Calculated properties

* monoclinic BaSi3P2Se4 (No. 15): r2SCAN+rVV10 atomic volume 24.6 A^3/atom
* Sr2TiVO6 (Fm-3m): DFT-r2SCAN atomic volume 11.6 A^3/atom
* tetragonal SrRhSi (No. 129), no spin: DFT-r2SCAN atomic volume 24.8 A^3/atom
* monoclinic Na3Ni3PtO8 (No. 12): r2SCAN+U atomic volume 10.8 A^3/atom
* rhombohedral Cr2Fe4Ge (No. 166): DFT-r2SCAN atomic volume 12.2 A^3/atom
* triclinic Li4(PO4)F (No. 2): DFT-r2SCAN atomic volume 9.8 A^3/atom
* orthorhombic CsAu3O2 (No. 63): r2SCAN+rVV10 atomic volume 22.0 A^3/atom
* orthorhombic ordered MnCoGe0.5Si0.5 (No. 26): DFT-r2SCAN atomic volume 12.5 A^3/atom